compound	space group	theory	result
C24H20I8N2	P-1	r2SCAN+rVV10	average Bader charge of C 0.08 e; average Bader charge of H 0.09 e; average Bader charge of N -1.33 e; average Bader charge of I -0.14 e
HoSe2	P4/nmm	r2SCAN meta-GGA	average Bader charge of Ho 1.89 e; average Bader charge of Se -0.94 e
RbYSe4	P4/nbm	r2SCAN+rVV10	average Bader charge of Rb 0.81 e; average Bader charge of Y 1.93 e; average Bader charge of Se -0.68 e
Ba3In2Ga2	C2/m	r2SCAN meta-GGA	average Bader charge of Ba 1.17 e; average Bader charge of In -1.00 e; average Bader charge of Ga -0.74 e
CrTa3(PO4)6	R3	r2SCAN+U	average Bader charge of Cr 2.06 e; average Bader charge of Ta 3.18 e; average Bader charge of P 3.92 e; average Bader charge of O -1.46 e
CsRe3O6F10	P-1	r2SCAN meta-GGA	average Bader charge of Cs 0.97 e; average Bader charge of Re 3.22 e; average Bader charge of O -0.70 e; average Bader charge of F -0.64 e
Co2Nb9S6	P-62m	r2SCAN meta-GGA	average Bader charge of Co -1.37 e; average Bader charge of Nb 1.05 e; average Bader charge of S -1.12 e
La8P3Te4Se	R-3m	r2SCAN+rVV10	average Bader charge of La 1.58 e; average Bader charge of P -1.91 e; average Bader charge of Te -1.35 e; average Bader charge of Se -1.49 e